Calculated properties

amorphous SiO2/largely crystalline HfO2 with a mixed oxide layer of 50% Na and 50% Nb
functional: r2SCAN meta-GGA
remark: a learned potential made the glass
ΔVth: -1.181 V
Δt (thickness added to the stack): 2.511 Å
energy per cation relative to the crystalline oxide: -0.787 eV

marcasite-type NiSb2 (110)/monoclinic Bi2Se3O10 (100) contact
functional: r2SCAN+rVV10 with HSE06 band edges
remark: this method failed a lab check: a barrier's change between two metals on one substrate
EF − Ev at the interface: 2.83 eV

bilayer with PtS2 on top of MoSeTe
functional: r2SCAN+rVV10 with HSE06 band edges
band offset CBM(PtS2) − CBM(MoSeTe): -0.754 eV

largely disordered La3Ir gate electrode on a-ZrO2, with 7 O/nm² at the interface
functional: r2SCAN meta-GGA
remark: a learned potential made the glass; this method failed its lab check
EWF: 3.571 eV